Simulation summary

HSE06 hybrid DFT gives a pair made of a gallium antisite on the antimony site and a gallium antisite on the antimony site in GaSb-I (in its lowest form at each charge) (remark: the pair may not be bound; a charge isn't stable at this strain; not checked against measurements) a (-2/-3) charge transition level above the VBM at +1.5% hydrostatic volume change of 0.676 eV and an E_v-referenced -2/-3 charge-state transition energy at +2% biaxial strain in the (001) plane, most favourable orientation of 0.553 eV.